* tetragonal W4Nb (No. 87): HSE calculated energy gap 0.00 eV
* monoclinic IrCo2Mn3Si6 (No. 12): HSE12s calculated energy gap 0.00 eV
* orthorhombic ordered Zr0.75Ti0.25Se2 (No. 65), uniaxial strain ε = +3% along [010]: sX-LDA calculated energy gap 0.27 eV
* tetragonal ordered Hf0.5Ti0.5IrCoGa (No. 115), at the lattice parameters of HfMnIr2Co2Ga2: HISS calculated energy gap 0.00 eV